DFT results

crystal & symmetry & theory & density of states within about 0.2 eV of the Fermi level [states/eV per atom] \\
\hline
CGeSi$_3$ & No. 44 & vdW-DF2 & 0.041 \\